DFT results

Task: estimate the r2SCAN meta-GGA result for SnSi5C6 (space group C2) (at 5 GPa).
Answer: electron band mass 0.29 m_0